According to DFT-LDA, ScCuSeS (space group Cm) (remark: doubtful: it includes the strain energy of another functional's geometry) has a formation energy of -1.3 eV/atom.

According to HSE06 hybrid DFT, the (11-20) surface of RuIr2Si2 (space group P-3m1) (11.9 Å film) has a calculated band gap of 0.0 eV.

According to r2SCAN meta-GGA, Zr5C4 (space group R-3m) has a volume of 15 Å³/atom.

At the r2SCAN meta-GGA level, a neutral vacant palladium site (Va_Pd) (site 4 of 7) in Pd14CuBi (space group Amm2) (pure-element reservoirs, 32-atom supercell) shows a formation energy of 1.3 eV.

According to r2SCAN meta-GGA, Cr3CAs (space group Cmcm) (remark: not the ground state) has a lattice constant a of 3.146 Å, a lattice constant b of 10.02 Å, a lattice constant c of 7.452 Å, a density of 6.868 g/cm³, a mean distance to the nearest neighbour of 2.091 Å and a shortest distance between two atoms of 1.940 Å.

At the r2SCAN meta-GGA level, hexagonal hafnium diboride shows a lattice constant a of 3.133 Å, a lattice constant c of 3.478 Å, a density of 11.23 g/cm³, a mean distance to the nearest neighbour of 2.043 Å and a shortest distance between two atoms of 1.809 Å. Experimentally, HfB2 (P6/mmm) has a = 3.141 Å (hexagonal) and a density of 11.2 g/cm³ (hexagonal, theoretical density).

According to DFT-LDA, a cobalt substitutional on palladium (Co_Pd) (next to 6 Au, 2 Cr and 4 Pd) in CrPd3Au2 (space group P2/m) (1 out of 12) has a density of states within about 0.4 eV of the Fermi level of 0.926 states/eV per atom, a spin polarisation near the Fermi level of -13.45 %, a net spin moment of the cell of 1.897 μB and a largest spin moment on one atom of 3.084 μB.

At the r2SCAN meta-GGA level, a slab cut parallel to the (110) plane of VPd2Cu (approximately 8 Å thick, with Ni on the outermost Cu sites) (remark: doubtful) shows a net magnetic moment of 0.3 μB/atom.

According to r²SCAN+D3(BJ)-ATM, a silicon substitutional on oxygen (Si_O) (2-fold site) in palmierite-type Ba3Nb2O8 (space group R-3m) (1 out of 32) (remark: doubtful) has a calculated widest gap near the Fermi level of 1.614 eV.

At the DFT (PBEsol) level, Ni3Ag6In2 (space group C2/m) shows a mean distance from In to its 12 nearest neighbours of 2.813 Å.

At the DFT (PBEsol) level, SrHfPt (space group P4/nmm) shows a bulk modulus of 61 GPa.

At the DFT-LDA level, a neutral vacant indium site (Va_In) (6-fold site) in CuIn4MnSe8 (space group R3m) (pure-element reservoirs, 28-atom supercell) (remark: doubtful: it includes the strain energy of another functional's geometry) shows a formation energy of 2.8 eV.

At the HSEsol level, neutral interstitial nitrogen (N_i) in Zr5N5O2 (space group C2/m) (calculated in a cell of 36 atoms) shows a density of states within about 0.4 eV of the Fermi level of 0.074 states/eV per atom.

At the r²SCAN+D3(BJ)-ATM level, ordered Ga0.6Al0.4P0.2As0.8 (010) (space group Cm) (8.0 Å thick film) shows a surface energy of 0.9 J/m2.

At the HSE12s level, W substituting for Ge in hexagonal Mn3Ge (space group P63/mmc) (1 in 6) shows a density of states within about 0.4 eV of the Fermi level of 0.429 states/eV per atom, a spin polarisation near the Fermi level of -40.02 %, a net spin moment of the cell of 70.74 μB and a largest spin moment on one atom of 4.144 μB.

At the HSE06 hybrid DFT level, a (101) film of Cu2Al5 (about 8 Å thick, with Ni for the outermost Cu) shows a calculated band gap of 0.0 eV.